Calculated properties

Task: estimate the PBE+D3 result for a neutral missing La atom in tetragonal LaCuOS (lanthanum copper oxysulfide) [#129] (32-atom cell, chemical potentials of the pure elements) (remark: doubtful: it includes the strain energy of another functional's geometry).
Answer: E_f 9.80 eV

Q: What does PET-MAD-S 1.6 (machine-learned potential) give for a neutral missing C atom (next to 2 Hf and 4 Zr) in orthorhombic ordered Hf0.5Zr0.5C [#59] (32-atom cell, chemical potentials of the pure elements)?
A: The E_f is 1.14 eV.

Task: estimate the GGA-PBE result for a neutral missing Si atom (next to 3 C) in orthorhombic Si4C3Ge [#38] (32-atom cell, chemical potentials of the pure elements).
Answer: E_f -0.54 eV

Q: What does GGA-PBEsol give for a neutral native Hf interstitial in monoclinic Y2HfSiO7 [#8] (33-atom cell, chemical potentials of the pure elements)?
A: The E_f is 4.30 eV.

Q: What does PBE+D3(BJ) give for a neutral B-on-As antisite in cristobalite-type BAsO4 [I-4] (30-atom cell, from the pure elements) (remark: doubtful: it includes the strain energy of another functional's geometry)?
A: The E_f is 0.56 eV.

Q: What does DFT-LDA give for a neutral H interstitial in WMoSe4 [P-6m2] (24-atom cell, from the pure elements) (remark: doubtful: it includes the strain energy of another functional's geometry)?
A: The E_f is 0.67 eV.

Task: estimate the PBE+D3 result for a neutral missing Si atom in sinoite (disilicon dinitride oxide) (30-atom cell, chemical potentials of the pure elements) (remark: doubtful: it includes the strain energy of another functional's geometry).
Answer: E_f 12.56 eV

Q: What does MACE-MPA-0+D3(BJ) (machine-learned potential) give for a neutral missing O atom (4-fold site) in monoclinic Y2Hf2O7 (yttrium hafnate) [#12] (33-atom cell, chemical potentials of the pure elements)?
A: The E_f is 6.62 eV.

Q: What does GGA-PBE give for a neutral interstitial H atom in rutile-type rhodium dioxide (24-atom simulation cell, O-rich chemical potentials) (remark: doubtful: it includes the strain energy of another functional's geometry)?
A: The E_f is -0.63 eV.

Task: estimate the MACE-MPA-0 (machine-learned potential) result for a neutral native Sb interstitial in rhombohedral SbFeSe3 [#146] (30-atom cell, chemical potentials of the pure elements).
Answer: E_f 0.60 eV

Task: estimate the r²SCAN result for a neutral missing Zn atom in rhombohedral ZnInAlO4 [#160] (49-atom cell, chemical potentials of the pure elements).
Answer: E_f 6.75 eV

Task: estimate the rVV10 result for a neutral Si antisite on the S site (next to 2 Si) in tetragonal ordered Sn0.5Si0.5S2 [#115] (24-atom cell, chemical potentials of the pure elements).
Answer: E_f 2.57 eV